DFT results

| Compound | System | Functional | Remark | Initial-state Zn 1s binding energy relative to the average for zinc in the defect-free film [eV] | Initial-state Zn 1s core-level binding energy shift relative to the same atom in the defect-free structure [eV] |
|---|---|---|---|---|---|
| amorphous gallium zinc oxide with an atomic Ga:Zn ratio of 1:2 | Zn atom (bonded to 4 O; 3.91 Å from the defect) at interstitial H (charge -1; as a hydroxyl; nearest metals Zn at 2.4 Å, Zn at 2.5 Å, Zn at 2.6 Å, Zn at 2.6 Å and Ga at 3.2 Å) | r²SCAN | not checked against measurements; a learned potential made the glass; metals trap two of the electrons, and in HSE06 such forms are almost never as stable as charge +1; includes a lasting rearrangement of the glass; without the cell's charged background, about 0.2 eV higher per unit of positive charge; with the core hole its sign may differ | 0.12 | -0.02 |